{"formula": "Co segregated at the Σ9 (221)[1-10] symmetric tilt grain boundary in fcc Cu", "case": "substituting for Cu 1.6 Å from the boundary plane, one solute atom per 0.77 nm²", "xc": "r²SCAN", "remark": "this method missed its lab check", "segregation energy from a substitutional site in bulk Cu (negative if bound) [eV]": 0.09}
{"formula": "zirconium at the coincidence interface of copper (111) with silicon-terminated 3C-SiC(111)", "case": "one solute atom per 0.72 nm², matched at 13:9 surface cells, rotated by 13.9°, SiC strained by -1.4% and -1.4%", "xc": "RPBE", "remark": "not checked against measurements; an idealized interface, with no sites tried inside the SiC", "segregation energy from a substitutional site in bulk Cu (negative if bound) (most stable site) [eV]": -1.04}